loss of one H atom from adsorbed Ti(NH3) to the N/Ti-terminated TiN(100) surface, leaving Ti(NH2)* and H* by r²SCAN+rVV10//rev-vdW-DF2 (remark: the same calculation in rev-vdW-DF2 missed its lab check; the barrier may be too low, as DFT didn't follow the whole path) => forward barrier Ea,fwd, referenced to the adsorbed reactant 0.32 eV
reaction Mo(N(CH3)2)4* → Mo(CH3NCH2)(N(CH3)2)3* + H* on Si-terminated tetragonal MoSi2(112) by RPBE//rev-vdW-DF2 (remark: the reactant is unbound in this method, so this means little) => forward barrier Ea,fwd, referenced to the adsorbed reactant 1.28 eV
elementary step Al(CH3)I2* → AlI2* + CH3* on Al-terminated γ-phase TiAl(110) by RPBE//rev-vdW-DF2 => forward barrier Ea,fwd, referenced to the adsorbed reactant 0.30 eV, transition-state energy relative to the gas-phase reactant -0.70 eV
the reaction Al(CH3)2Cl* → Al(CH3)Cl* + CH3* on Al/Sc-terminated Al3Sc(111) by RPBE//rev-vdW-DF2 => forward barrier Ea,fwd, referenced to the adsorbed reactant 0.58 eV, transition-state energy relative to the gas-phase reactant -0.01 eV
W(110): cyclo[CH(O)CH2CH2CHCHCH]* → cyclo[CCHCH(O)CH2CH2CH]* + H* by RPBE//rev-vdW-DF2 => forward barrier Ea,fwd, referenced to the adsorbed reactant 0.45 eV
CH2NH(a) → CH2(a) + NH(a) on the molybdenum (321) surface by RPBE//rev-vdW-DF2 => forward barrier Ea,fwd, referenced to the adsorbed reactant 0.83 eV, transition-state energy relative to the gas-phase reactant -1.02 eV
reaction Ru(Me-amd)2(CO)* → Ru(Me-amd)2* + CO* on Ru(10-15), Me-amd: N,N'-dimethylacetamidinate by optB88-vdW//rev-vdW-DF2 (remark: the same calculation in rev-vdW-DF2 missed its lab check; an earlier saddle may be higher) => forward barrier Ea,fwd, referenced to the adsorbed reactant 0.00 eV
SiH2N(C(CH3)(NCH(CH3)2))(CH(CH3)2)* decomposition to SiH2* and iPr-amd* on CoSi(100) with Co/Si termination, iPr-amd: N,N'-diisopropylacetamidinate by optB88-vdW//rev-vdW-DF2 (remark: the same calculation in rev-vdW-DF2 missed its lab check) => forward barrier Ea,fwd, referenced to the adsorbed reactant 0.36 eV
the reaction SiI3CH3* → CH3* + SiI3* on Cu(111) by RPBE//rev-vdW-DF2 (remark: the path may rise further; only an estimate, as no saddle converged; further bonds break past the saddle; the reactant is unbound in this method, so this means little; the top lies below the separated reactants or products) => forward barrier Ea,fwd, referenced to the adsorbed reactant -0.02 eV
loss of one H atom from adsorbed CH3C(CH)CH2 to the Al/Rh-terminated RhAl(110) surface, leaving CH2C(CH)CH2* and H* by rev-vdW-DF2 (remark: this method missed its lab check) => forward barrier Ea,fwd, referenced to the adsorbed reactant 0.90 eV
decomposition of adsorbed COH to adsorbed OH and adsorbed atomic carbon on the Rh(211) surface by RPBE//rev-vdW-DF2 => forward barrier Ea,fwd, referenced to the adsorbed reactant 1.13 eV
reaction CNH2* → CNH* + H* on Si-terminated ZrSi2(021) (axes c < a < b) by r²SCAN+rVV10//rev-vdW-DF2 (remark: the same calculation in rev-vdW-DF2 missed its lab check) => forward barrier Ea,fwd, referenced to the adsorbed reactant 0.85 eV
the reaction AlH(CH3)Br* → AlHBr* + CH3* on Al-terminated Al3Ti(110) by rev-vdW-DF2 (remark: this method missed its lab check; the saddle is mainly another motion than the bond's breaking) => forward barrier Ea,fwd, referenced to the adsorbed reactant 0.49 eV, transition-state energy relative to the gas-phase reactant -1.35 eV
the reaction HCN* → CH* + N* on Ir(111) precovered with 3.9 C per nm², 1.03 nm² cell by optB88-vdW//rev-vdW-DF2 (remark: the same calculation in rev-vdW-DF2 missed its lab check on clean surfaces' barriers; the barrier may be too high, as the path starts above the reactants' lowest state; the layer rearranges into a higher form than its reference, and a lower one may exist; the search may have missed a lower arrangement of the layer) => forward barrier Ea,fwd, referenced to the adsorbed reactant 1.65 eV, reverse reaction barrier with respect to separately adsorbed products 1.75 eV, transition-state energy relative to the gas-phase reactant 0.64 eV, ΔΔE_TS (covered − clean, each vs. gas phase) 0.99 eV
loss of one H atom from adsorbed CH3CC to the surface, forming CH2CC* and H*, on Si-terminated TaSi2(10-12) by rev-vdW-DF2 (remark: this method missed its lab check) => forward barrier Ea,fwd, referenced to the adsorbed reactant 1.35 eV
the reaction C2H4* → 2 CH2* on Si/Ti-terminated C54-TiSi2(131) (axes a < b < c) by rev-vdW-DF2 (remark: this method missed its lab check) => forward barrier Ea,fwd, referenced to the adsorbed reactant 1.36 eV, transition-state energy relative to the gas-phase reactant 0.01 eV
loss of one H atom from adsorbed CH3CHO to the Al/Co-terminated CoAl(110) surface, leaving CH3CO* and H* by RPBE//rev-vdW-DF2 => forward barrier Ea,fwd, referenced to the adsorbed reactant 0.03 eV, transition-state energy relative to the gas-phase reactant -0.46 eV
H loss step SiH2N(C(CH3)(NCH3))(CH3)* → SiHN(C(CH3)(NCH3))(CH3)* + H* on the Si-terminated RhSi(011) slab (MnP prototype, cell axes b < a < c) by rev-vdW-DF2 (remark: this method missed its lab check) => forward barrier Ea,fwd, referenced to the adsorbed reactant 0.27 eV
the reaction Ni(CH2CHCH2)* → Ni(CH2CHCH)* + H* on Al/Ni-terminated NiAl(110) precovered with 12.8 Al per nm², 0.94 nm² cell by optB88-vdW//rev-vdW-DF2 (remark: the same calculation in rev-vdW-DF2 missed its lab check on clean surfaces' barriers; the barrier may be too high, as the path starts above the reactants' lowest state; the surface itself rearranges; the barrier may be too low, as DFT didn't follow the whole path) => forward barrier Ea,fwd, referenced to the adsorbed reactant 1.98 eV, reverse reaction barrier with respect to separately adsorbed products 1.25 eV
reaction Si2* → 2 Si* on Ni-terminated δ-Ni2Si(100) (axes b < a < c) by optB88-vdW//rev-vdW-DF2 (remark: the same calculation in rev-vdW-DF2 missed its lab check; the saddle has no imaginary mode on a rigid slab) => forward barrier Ea,fwd, referenced to the adsorbed reactant 0.34 eV
acac-release step SiH3OC(CH3)(CHC(CH3)(O))* ⟶ acac* + SiH3* at the Co(0001) surface, acac: acetylacetonate by optB88-vdW//rev-vdW-DF2 (remark: the same calculation in rev-vdW-DF2 missed its lab check; a lower, chelated state may have been missed; the path may rise further; it probably has a faster way to split; only an estimate, as no saddle converged; further bonds break past the saddle) => forward barrier Ea,fwd, referenced to the adsorbed reactant 0.12 eV
reaction Co(Cp)* → Co* + (Cp)* on Co/Si-terminated CoSi2(110) by rev-vdW-DF2 (remark: this method missed its lab check) => forward barrier Ea,fwd, referenced to the adsorbed reactant 0.39 eV
CH3C(CH3)CH3_ads → CH3C(CH2)CH3_ads + H_ads on silicon-terminated tetragonal WSi2(112) by r²SCAN+rVV10//rev-vdW-DF2 (remark: the same calculation in rev-vdW-DF2 missed its lab check) => forward barrier Ea,fwd, referenced to the adsorbed reactant 1.85 eV
conversion of cyclo[CH(SiH)CHCHCHCH](ads) to Cp(ads) and SiH(ads) on TiSi(210) terminated by silicon (cell setting b < c < a) by r²SCAN+rVV10//rev-vdW-DF2 (remark: the same calculation in rev-vdW-DF2 missed its lab check) => forward barrier Ea,fwd, referenced to the adsorbed reactant 0.76 eV
reaction Ir(acac)3* → Ir(CH3C(O)CHC(CH2)O)(acac)2* + H* on Si-terminated IrSi(011) (axes b < a < c), acac: acetylacetonate by r²SCAN+rVV10//rev-vdW-DF2 (remark: the same calculation in rev-vdW-DF2 missed its lab check; the barrier may be too low, as DFT didn't follow the whole path) => forward barrier Ea,fwd, referenced to the adsorbed reactant 1.07 eV, transition-state energy relative to the gas-phase reactant -1.47 eV
dissociation of adsorbed SiH2I2 into adsorbed SiHI2 and an adsorbed H atom on Si-terminated PtSi(011) (axes b < a < c) by rev-vdW-DF2 (remark: this method missed its lab check; the barrier may be too low, as DFT didn't follow the whole path) => forward barrier Ea,fwd, referenced to the adsorbed reactant 0.34 eV, transition-state energy relative to the gas-phase reactant -0.24 eV
CCCC* → 2 C2* on Si-terminated NiSi2(111) by rev-vdW-DF2 (remark: this method missed its lab check; the surface itself rearranges) => forward barrier Ea,fwd, referenced to the adsorbed reactant 0.78 eV